First-principles data

crystal	space group	case	method	result
Ti3Ru3SiP2	P-62m, No. 189	-	GGA-PBE	formation energy -1.00 eV/atom
Lu4IrAu3	Pmm2, No. 25	non-spin-polarized	r²SCAN	shear modulus 34 GPa; Young's modulus 92 GPa